{"formula": "amorphous HfO2 surface with 6.7 F atoms per nm²", "case": "reaction MoCl5 → MoCl4* + Cl* at a full inhibitor layer of (dimethylamino)trimethylsilane (bound by SiMe3(NMe2) + F* → C2H6N* + SiC3H9F; 2.5 per nm²), cell footprint 1.19 nm², gas pressure set to 10 Pa", "xc": "transition-state theory on rev-vdW-DF2//r2SCAN+rVV10", "remark": "not checked against measurements; a surface atom is drawn up, over an unknown barrier; one patch of a glass that a learned potential made; the product can fall back, so it assumes a further step that takes 1 s; the slab has a lower form; with estimated vibrations", "log10 of the net rate per site in s⁻¹ at 250 °C, ignoring competing reactions": -4.6, "log10 of the net rate per site in s⁻¹ at 400 °C, ignoring competing reactions": -6.5, "log10 of the net rate per site in s⁻¹ at 550 °C, ignoring competing reactions": -7.7}
{"formula": "bare ruthenium(0001)", "case": "reaction Hf(NMe2)4 → Hf(NMe2)3* + NMe2* (Hf(NMe2)4 = tetrakis(dimethylamido)hafnium) at a full inhibitor layer of benzenethiol (bound by PhSH → C6H5S* + ½ H2; 1.9 per nm²), cell footprint 1.57 nm², gas pressure set to 10 Pa", "xc": "transition-state theory on r2SCAN+rVV10", "remark": "not checked against measurements; an unconfirmed saddle; the inhibitors move aside, over an unknown barrier; the product can fall back, so it assumes a further step that takes 1 s; with estimated vibrations", "log10 of the net rate per site in s⁻¹ at 150 °C, ignoring competing reactions": -17.7, "log10 of the net rate per site in s⁻¹ at 250 °C, ignoring competing reactions": -18.1, "log10 of the net rate per site in s⁻¹ at 350 °C, ignoring competing reactions": -18.4}
{"formula": "clean TiN(100) surface", "case": "reaction [C11H19O2]* + Ru(EtCp)2 → EtCp* + [C11H19O2]Ru(EtCp)* (Ru(EtCp)2 = bis(ethylcyclopentadienyl)ruthenium) at a full inhibitor layer of 2,2,6,6-tetramethyl-3,5-heptanedione (enol) (bound by Hthd → C11H19O2* + ½ H2; 1.7 per nm²), less one molecule per cell,, cell footprint 1.78 nm², gas pressure set to 10 Pa", "xc": "transition-state theory on r2SCAN+rVV10", "remark": "not checked against measurements; from a constrained structure, not a true saddle; its electronic state is in doubt; the final products' energy is unknown; with estimated vibrations", "log10 of the net rate per site in s⁻¹ at 150 °C, ignoring competing reactions": -51.7, "log10 of the net rate per site in s⁻¹ at 250 °C, ignoring competing reactions": -41.1, "log10 of the net rate per site in s⁻¹ at 350 °C, ignoring competing reactions": -34.6}
{"formula": "bare tungsten(110)", "case": "reaction C2H3O2* → C2H3O* + O* at a full inhibitor layer of acetic acid (bound by AcOH → C2H3O2* + ½ H2; 7.4 per nm²), 1.48 nm² of surface per supercell", "xc": "transition-state theory on rev-vdW-DF2//r2SCAN+rVV10", "remark": "r2SCAN+rVV10 missed its lab check on layers' densities and losses; faster ways of decomposing weren't searched; the loss may only thin the layer; the product can fall back, so it assumes a further step that takes 1 s; the products may lie far above their lowest places; with estimated vibrations", "log10 of the net rate per site in s⁻¹ at 150 °C, ignoring competing reactions": -22.2, "log10 of the net rate per site in s⁻¹ at 250 °C, ignoring competing reactions": -18.0, "log10 of the net rate per site in s⁻¹ at 350 °C, ignoring competing reactions": -15.2, "log10 of the net rate per site in s⁻¹ at 450 °C, ignoring competing reactions": -13.1}
{"formula": "bare copper(111)", "case": "reaction [C7H8N]* + HfCl4 → Cl* + [C7H8N]HfCl3 at a full inhibitor layer of p-toluidine (bound by toluidine → C7H8N* + ½ H2; 4.0 per nm²), less one molecule per cell,, cell footprint 1.48 nm², gas pressure set to 10 Pa", "xc": "transition-state theory on rev-vdW-DF2//r2SCAN+rVV10", "remark": "not checked against measurements; from a constrained structure, not a true saddle; the products lie above the transition state; the top may be a constrained point on the way into the layer; with estimated vibrations", "log10 of the net rate per site in s⁻¹ at 150 °C, ignoring competing reactions": -3.4, "log10 of the net rate per site in s⁻¹ at 250 °C, ignoring competing reactions": -2.7, "log10 of the net rate per site in s⁻¹ at 350 °C, ignoring competing reactions": -2.2}
{"formula": "amorphous SiO2 with 4.1 OH per nm²", "case": "reaction [C8H17O3P]H* + Hf(NMe2)4 → [C8H17O3P]Hf(NMe2)3* + HNMe2 (Hf(NMe2)4 = tetrakis(dimethylamido)hafnium) at a full inhibitor layer of octylphosphonic acid (bound by OctPO3H2 + OH* → PC8H18O3* + H2O; 4.1 per nm²), 1.45 nm² cell, gas at 10 Pa", "xc": "transition-state theory on ωB97M-V//r2SCAN+rVV10", "remark": "not checked against measurements; a product has no bond to the surface, and might desorb; one patch of a glass that a learned potential made; other bonds change too; the slab has a lower form; with estimated vibrations", "log10 of the net rate per site in s⁻¹ at 150 °C, ignoring competing reactions": -13.4, "log10 of the net rate per site in s⁻¹ at 250 °C, ignoring competing reactions": -11.9, "log10 of the net rate per site in s⁻¹ at 350 °C, ignoring competing reactions": -10.8}